DFT results

[harmonic transition-state theory on optB88-vdW//rev-vdW-DF2] the reaction BBB* → B2* + B* on Mo(321) (remark: the same calculation in rev-vdW-DF2 missed its lab check on barriers): log10 of the forward rate constant in s⁻¹ (200 °C) = 0.4, log10 of the forward rate constant in s⁻¹ (300 °C) = 2.7, log10 of the forward rate constant in s⁻¹ (400 °C) = 4.3, log10 of the backward rate constant in s⁻¹ (300 °C, per site at unit coverages) = 7.3